Simulation summary

| compound | system | functional | remark | theoretical band gap [eV] |
|---|---|---|---|---|
| a bilayer of H-WSTe (S-W-Te from the bottom) on H-WSTe (Te-W-S from the bottom) in AbA BcB stacking | sites lettered from the bottom, anions in capitals | HSE06 on r²SCAN+rVV10 geometries | not checked against measurements | 1.0 |